Simulation summary

We ran LDA on a stack of 3 MoSe₂ monolayers arranged AbA, BcB, CaC from bottom to top (stacking read from the bottom up, capitals denote anions, electrostatically doped in a symmetric double-gate geometry, carrier temperature 300 K, ions clamped) (remark: not checked against measurements; rough if the carriers fill a light pocket) and found that its height of the Fermi level above the top of the valence band at 3×10¹³ holes per square centimeter is -67 meV, its height of the Fermi level above the top of the valence band at 1×10¹³ holes per square centimeter is -8 meV, its height of the Fermi level above the top of the valence band at 0.3×10¹³ holes per square centimeter is 32 meV, its height of the Fermi level above the bottom of the conduction band at 0.3×10¹³ electrons per square centimeter is -67 meV, its height of the Fermi level above the bottom of the conduction band at 1×10¹³ electrons per square centimeter is -34 meV and its height of the Fermi level above the bottom of the conduction band at 3×10¹³ electrons per square centimeter is 1 meV.